At the PBE+U level, orthorhombic NbScGd2O7 (Imma) shows an a of 7.377 angstrom, a unit cell dimension b of 7.524 angstrom and a cell parameter along the c axis of 10.52 angstrom.